We ran r2SCAN on the (10-10) surface of Sc6ZnBi2 (P-62m) (20.2 Å film) and found that its D(E) averaged from about 0.2 eV below to about 0.2 eV above E_F is 1.309 states/eV per atom.

We ran WC on the (0001) surface of C40 TiSi2 (P6222) (10.9 Å film) and found that its D(E) averaged from about 0.2 eV below to about 0.2 eV above E_F is 0.486 states/eV per atom.

We ran HSE12s on the (100) surface plane of YCo2AlC (Cmcm, No. 63) (5.7 Å film) and found that its D(E) averaged from about 0.2 eV below to about 0.2 eV above E_F is 0.454 states/eV per atom.

We ran mBEEF on the (10-10) surface of RhPdAs (P-62m) (11.1 Å film) and found that its D(E) averaged from about 0.2 eV below to about 0.2 eV above E_F is 0.375 states/eV per atom.

When the (110) surface plane of Ir4Rh (I4/m, No. 87) (12.8 Å film) is calculated with optB88-vdW, the D(E) averaged from about 0.2 eV below to about 0.2 eV above E_F is 1.195 states/eV per atom.

We ran HSE06 on Nb2Ru (P-3m1, No. 164) and found that its D(E) averaged from about 0.2 eV below to about 0.2 eV above E_F is 0.318 states/eV per atom.

When the (101) surface plane of Y3ScAg2 (P4/mmm, No. 123) (6.8 Å film) is calculated with PBEsol, the D(E) averaged from about 0.2 eV below to about 0.2 eV above E_F is 1.345 states/eV per atom.

When the (10-10) surface plane of BaLa3 (R-3m, No. 166) (10.8 Å film) is calculated with r2SCAN+SOC, the D(E) averaged from about 0.2 eV below to about 0.2 eV above E_F is 1.677 states/eV per atom.

We ran vdW-DF2 on RhNi3 (I4/mmm, No. 139) and found that its D(E) averaged from about 0.2 eV below to about 0.2 eV above E_F is 1.533 states/eV per atom, its average v_F is 2.271 10⁵ m/s, its electron spin polarization in an energy window around E_F is -24.03 % and its maximum atom-resolved spin moment is 0.672 μ_B.

When the (100) surface plane of MgRu2Ge2 (I4/mmm, No. 139) (8.4 Å film) is calculated with MS-B86bl, the D(E) averaged from about 0.2 eV below to about 0.2 eV above E_F is 0.508 states/eV per atom.

We ran HSE06 on the (010) surface plane of Pt3Cu7 (C2/m, No. 12) (7.5 Å film) and found that its D(E) averaged from about 0.2 eV below to about 0.2 eV above E_F is 0.226 states/eV per atom.

When the (10-10) surface plane of La3Pt2NiSn3 (P-62m, No. 189) (6.6 Å film) is calculated with r2SCAN+rVV10, the D(E) averaged from about 0.2 eV below to about 0.2 eV above E_F is 0.744 states/eV per atom.

We ran r2SCAN+rVV10 on Ti2Rh4Ni2B (I4/mmm, No. 139) and found that its D(E) averaged from about 0.2 eV below to about 0.2 eV above E_F is 0.632 states/eV per atom.

When the (100) surface plane of Ir8Cu (I4/mmm, No. 139) (16.2 Å film) is calculated with PBEsol, the D(E) averaged from about 0.2 eV below to about 0.2 eV above E_F is 1.262 states/eV per atom.

When the (100) surface plane of U2Ru2Sn (P4/mbm, No. 127) (7.5 Å film) is calculated with HSE06, the D(E) averaged from about 0.2 eV below to about 0.2 eV above E_F is 0.556 states/eV per atom.

We ran WC on BaAg2Bi2 (P21/m) and found that its D(E) averaged from about 0.2 eV below to about 0.2 eV above E_F is 0.369 states/eV per atom.